Computed values

r²SCAN+U predicts that Ni3TeO8 in P2 has a plasma frequency of 0.45 eV, a Fermi velocity v_F (rms) of 1.83 ×10⁵ m/s, a ρλ of 481 ×10⁻¹⁶ Ω m², a smallest principal plasma frequency of 0.38 eV, a ħω_p (max) of 0.50 eV and a product of bulk resistivity and mean free path (ρ_0λ) along the optimal axis of 402 ×10⁻¹⁶ Ω m².
DFT (r2SCAN) gives intermetallic Mn3Ir4Al in Pmmm a plasma frequency of 3.21 eV, a Fermi velocity v_F (rms) of 3.33 ×10⁵ m/s, a ρλ of 19.7 ×10⁻¹⁶ Ω m², a smallest principal plasma frequency of 0.38 eV, a ħω_p (max) of 4.29 eV and a product of bulk resistivity and mean free path (ρ_0λ) along the optimal axis of 10.9 ×10⁻¹⁶ Ω m².
DFT (r2SCAN) predicts that intermetallic La3Mg3IrIn2 in P-62m has a plasma frequency of 2.18 eV, a Fermi velocity v_F (rms) of 2.13 ×10⁵ m/s, a ρλ of 25.5 ×10⁻¹⁶ Ω m², a smallest principal plasma frequency of 2.06 eV, a ħω_p (max) of 2.24 eV and a product of bulk resistivity and mean free path (ρ_0λ) along the optimal axis of 23.7 ×10⁻¹⁶ Ω m².
DFT (r2SCAN) gives intermetallic RuZn5 in Immm a plasma frequency of 4.29 eV, a Fermi velocity v_F (rms) of 5.59 ×10⁵ m/s, a ρλ of 15.9 ×10⁻¹⁶ Ω m², a smallest principal plasma frequency of 2.78 eV, a ħω_p (max) of 5.34 eV and a product of bulk resistivity and mean free path (ρ_0λ) along the optimal axis of 10.4 ×10⁻¹⁶ Ω m².
DFT (r2SCAN) gives intermetallic VNi4Ga in C2/m a plasma frequency of 3.33 eV, a Fermi velocity v_F (rms) of 2.74 ×10⁵ m/s, a ρλ of 14.4 ×10⁻¹⁶ Ω m², a smallest principal plasma frequency of 2.52 eV, a ħω_p (max) of 3.93 eV and a product of bulk resistivity and mean free path (ρ_0λ) along the optimal axis of 9.76 ×10⁻¹⁶ Ω m².
DFT (r2SCAN) predicts that intermetallic ScHfZnAl in F-43m has a plasma frequency of 2.86 eV, a Fermi velocity v_F (rms) of 3.54 ×10⁵ m/s and a ρλ of 23.9 ×10⁻¹⁶ Ω m².
DFT (r2SCAN) gives intermetallic BaAg2InSn in Imm2 a plasma frequency of 4.09 eV, a Fermi velocity v_F (rms) of 6.03 ×10⁵ m/s, a ρλ of 21.9 ×10⁻¹⁶ Ω m², a smallest principal plasma frequency of 3.46 eV, a ħω_p (max) of 4.46 eV and a product of bulk resistivity and mean free path (ρ_0λ) along the optimal axis of 20.6 ×10⁻¹⁶ Ω m².
DFT (r2SCAN) predicts that yttrium scandium zirconium nitride (YSc2ZrN4) in P2/m has a plasma frequency of 4.98 eV, a Fermi velocity v_F (rms) of 8.85 ×10⁵ m/s, a ρλ of 17.6 ×10⁻¹⁶ Ω m², a smallest principal plasma frequency of 4.80 eV, a ħω_p (max) of 5.11 eV and a product of bulk resistivity and mean free path (ρ_0λ) along the optimal axis of 17.1 ×10⁻¹⁶ Ω m².
DFT (r2SCAN) gives intermetallic Ti2Rh2In3 in R-3m a plasma frequency of 3.15 eV, a Fermi velocity v_F (rms) of 3.76 ×10⁵ m/s, a ρλ of 20.3 ×10⁻¹⁶ Ω m², a smallest principal plasma frequency of 2.49 eV, a ħω_p (max) of 4.17 eV and a product of bulk resistivity and mean free path (ρ_0λ) along the optimal axis of 11.8 ×10⁻¹⁶ Ω m².
DFT (r2SCAN) gives intermetallic Zr6TiAl5 in Immm a plasma frequency of 2.16 eV, a Fermi velocity v_F (rms) of 2.28 ×10⁵ m/s, a ρλ of 25.8 ×10⁻¹⁶ Ω m², a smallest principal plasma frequency of 1.77 eV, a ħω_p (max) of 2.43 eV and a product of bulk resistivity and mean free path (ρ_0λ) along the optimal axis of 21.5 ×10⁻¹⁶ Ω m².
DFT (r2SCAN) predicts that L21 Ag2InTb has a plasma frequency of 4.96 eV, a Fermi velocity v_F (rms) of 7.65 ×10⁵ m/s and a ρλ of 16.3 ×10⁻¹⁶ Ω m².
DFT (r2SCAN) predicts that yttrium rhodium antimonide (YRh6Sb4) in P-6m2 has a plasma frequency of 2.39 eV, a Fermi velocity v_F (rms) of 2.82 ×10⁵ m/s, a ρλ of 27.3 ×10⁻¹⁶ Ω m², a smallest principal plasma frequency of 2.20 eV, a ħω_p (max) of 2.73 eV and a product of bulk resistivity and mean free path (ρ_0λ) along the optimal axis of 22.6 ×10⁻¹⁶ Ω m².
DFT (r2SCAN) gives V12GaSn3 in Pmmm a plasma frequency of 1.37 eV, a Fermi velocity v_F (rms) of 1.23 ×10⁵ m/s, a ρλ of 35.1 ×10⁻¹⁶ Ω m², a smallest principal plasma frequency of 1.32 eV, a ħω_p (max) of 1.45 eV and a product of bulk resistivity and mean free path (ρ_0λ) along the optimal axis of 33.8 ×10⁻¹⁶ Ω m².
DFT (r2SCAN) gives hafnium rhodium arsenide (Hf2Rh5As) in Pbam a plasma frequency of 0.77 eV, a Fermi velocity v_F (rms) of 2.39 ×10⁵ m/s, a ρλ of 234 ×10⁻¹⁶ Ω m², a smallest principal plasma frequency of 0.57 eV, a ħω_p (max) of 0.93 eV and a product of bulk resistivity and mean free path (ρ_0λ) along the optimal axis of 157 ×10⁻¹⁶ Ω m².
DFT (r2SCAN) gives intermetallic FeNi6Rh2 in C2/m a plasma frequency of 4.75 eV, a Fermi velocity v_F (rms) of 3.38 ×10⁵ m/s, a ρλ of 9.89 ×10⁻¹⁶ Ω m², a smallest principal plasma frequency of 4.41 eV, a ħω_p (max) of 4.93 eV and a product of bulk resistivity and mean free path (ρ_0λ) along the optimal axis of 9.54 ×10⁻¹⁶ Ω m².
DFT (r2SCAN) gives V6AlSn in Pm-3 a plasma frequency of 2.07 eV, a Fermi velocity v_F (rms) of 1.68 ×10⁵ m/s and a ρλ of 21.3 ×10⁻¹⁶ Ω m².
DFT (r2SCAN) predicts that NiRh2Cu6 in P-1 has a plasma frequency of 3.57 eV, a Fermi velocity v_F (rms) of 3.23 ×10⁵ m/s, a ρλ of 14.2 ×10⁻¹⁶ Ω m², a smallest principal plasma frequency of 2.64 eV, a ħω_p (max) of 4.28 eV and a product of bulk resistivity and mean free path (ρ_0λ) along the optimal axis of 10.4 ×10⁻¹⁶ Ω m².
DFT (r2SCAN) gives lanthanum gallium tin germanide (LaGaSnGe) in Pmmm a plasma frequency of 6.24 eV, a Fermi velocity v_F (rms) of 9.29 ×10⁵ m/s, a ρλ of 12.4 ×10⁻¹⁶ Ω m², a smallest principal plasma frequency of 5.53 eV, a ħω_p (max) of 6.78 eV and a product of bulk resistivity and mean free path (ρ_0λ) along the optimal axis of 11.0 ×10⁻¹⁶ Ω m².
r²SCAN+rVV10 predicts that OSe2SnY in P4/nmm has a plasma frequency of 4.17 eV, a Fermi velocity v_F (rms) of 11.1 ×10⁵ m/s, a ρλ of 31.6 ×10⁻¹⁶ Ω m², a smallest principal plasma frequency of 0.22 eV, a ħω_p (max) of 5.10 eV and a product of bulk resistivity and mean free path (ρ_0λ) along the optimal axis of 21.1 ×10⁻¹⁶ Ω m².
r²SCAN+rVV10 gives thallium plutonium tin sulfide (Tl2PuSnS4) in P2/m a plasma frequency of 0.47 eV, a Fermi velocity v_F (rms) of 1.23 ×10⁵ m/s, a ρλ of 398 ×10⁻¹⁶ Ω m², a smallest principal plasma frequency of 0.38 eV, a ħω_p (max) of 0.52 eV and a product of bulk resistivity and mean free path (ρ_0λ) along the optimal axis of 349 ×10⁻¹⁶ Ω m².
r²SCAN+rVV10 gives nickel germanide (NiGe4) in P4/mmm a plasma frequency of 7.38 eV, a Fermi velocity v_F (rms) of 9.93 ×10⁵ m/s, a ρλ of 9.33 ×10⁻¹⁶ Ω m², a smallest principal plasma frequency of 6.90 eV, a ħω_p (max) of 7.60 eV and a product of bulk resistivity and mean free path (ρ_0λ) along the optimal axis of 8.91 ×10⁻¹⁶ Ω m².
DFT (r2SCAN) gives intermetallic La5Ga2Sn5 in C2/m a plasma frequency of 2.18 eV, a Fermi velocity v_F (rms) of 3.41 ×10⁵ m/s, a ρλ of 37.9 ×10⁻¹⁶ Ω m², a smallest principal plasma frequency of 1.99 eV, a ħω_p (max) of 2.35 eV and a product of bulk resistivity and mean free path (ρ_0λ) along the optimal axis of 33.0 ×10⁻¹⁶ Ω m².
DFT (r2SCAN) predicts that rhodium niobium sulfide (RhNb3S6) in P6_322 has a plasma frequency of 1.41 eV, a Fermi velocity v_F (rms) of 2.33 ×10⁵ m/s, a ρλ of 62.2 ×10⁻¹⁶ Ω m², a smallest principal plasma frequency of 1.33 eV, a ħω_p (max) of 1.57 eV and a product of bulk resistivity and mean free path (ρ_0λ) along the optimal axis of 50.9 ×10⁻¹⁶ Ω m².
DFT (r2SCAN) predicts that BaCa2Zn in P4/mmm has a plasma frequency of 2.92 eV, a Fermi velocity v_F (rms) of 4.37 ×10⁵ m/s, a ρλ of 27.7 ×10⁻¹⁶ Ω m², a smallest principal plasma frequency of 1.25 eV, a ħω_p (max) of 3.46 eV and a product of bulk resistivity and mean free path (ρ_0λ) along the optimal axis of 20.1 ×10⁻¹⁶ Ω m².
DFT (r2SCAN) gives intermetallic YHfRu2 in P4/mmm a plasma frequency of 6.02 eV, a Fermi velocity v_F (rms) of 8.18 ×10⁵ m/s, a ρλ of 11.2 ×10⁻¹⁶ Ω m², a smallest principal plasma frequency of 5.89 eV, a ħω_p (max) of 6.27 eV and a product of bulk resistivity and mean free path (ρ_0λ) along the optimal axis of 10.3 ×10⁻¹⁶ Ω m².
DFT (r2SCAN) gives intermetallic Y2RhCu in P4/mmm a plasma frequency of 5.72 eV, a Fermi velocity v_F (rms) of 6.60 ×10⁵ m/s, a ρλ of 10.0 ×10⁻¹⁶ Ω m², a smallest principal plasma frequency of 5.71 eV, a ħω_p (max) of 5.76 eV and a product of bulk resistivity and mean free path (ρ_0λ) along the optimal axis of 9.52 ×10⁻¹⁶ Ω m².
DFT (r2SCAN) predicts that zirconium ruthenium antimonide (Zr6RuSb2) in P-62m has a plasma frequency of 2.90 eV, a Fermi velocity v_F (rms) of 2.68 ×10⁵ m/s, a ρλ of 17.6 ×10⁻¹⁶ Ω m², a smallest principal plasma frequency of 1.93 eV, a ħω_p (max) of 4.21 eV and a product of bulk resistivity and mean free path (ρ_0λ) along the optimal axis of 9.20 ×10⁻¹⁶ Ω m².
DFT (r2SCAN) gives intermetallic Ca2YAg3 in Cmmm a plasma frequency of 4.84 eV, a Fermi velocity v_F (rms) of 5.84 ×10⁵ m/s, a ρλ of 13.4 ×10⁻¹⁶ Ω m², a smallest principal plasma frequency of 4.01 eV, a ħω_p (max) of 5.29 eV and a product of bulk resistivity and mean free path (ρ_0λ) along the optimal axis of 11.1 ×10⁻¹⁶ Ω m².
r²SCAN+U+rVV10 predicts that Ni2O5Zn in Pmmn has a plasma frequency of 1.90 eV, a Fermi velocity v_F (rms) of 3.68 ×10⁵ m/s, a ρλ of 51.7 ×10⁻¹⁶ Ω m², a smallest principal plasma frequency of 0.03 eV, a ħω_p (max) of 3.05 eV and a product of bulk resistivity and mean free path (ρ_0λ) along the optimal axis of 20.4 ×10⁻¹⁶ Ω m².
r²SCAN+U+rVV10 predicts that potassium mercury manganese bromide (KHgMnBr6) in P-31c has a plasma frequency of 0.51 eV, a Fermi velocity v_F (rms) of 0.71 ×10⁵ m/s, a ρλ of 150 ×10⁻¹⁶ Ω m², a smallest principal plasma frequency of 0.13 eV, a ħω_p (max) of 0.61 eV and a product of bulk resistivity and mean free path (ρ_0λ) along the optimal axis of 104 ×10⁻¹⁶ Ω m².
DFT (r2SCAN) predicts that intermetallic ScTi2Ga2 in P4/mbm has a plasma frequency of 1.74 eV, a Fermi velocity v_F (rms) of 1.46 ×10⁵ m/s, a ρλ of 26.7 ×10⁻¹⁶ Ω m², a smallest principal plasma frequency of 1.44 eV, a ħω_p (max) of 2.23 eV and a product of bulk resistivity and mean free path (ρ_0λ) along the optimal axis of 20.2 ×10⁻¹⁶ Ω m².
DFT (r2SCAN) gives intermetallic Ti5WIn2 in I4/mmm a plasma frequency of 1.94 eV, a Fermi velocity v_F (rms) of 2.21 ×10⁵ m/s, a ρλ of 32.4 ×10⁻¹⁶ Ω m², a smallest principal plasma frequency of 1.84 eV, a ħω_p (max) of 2.13 eV and a product of bulk resistivity and mean free path (ρ_0λ) along the optimal axis of 23.8 ×10⁻¹⁶ Ω m².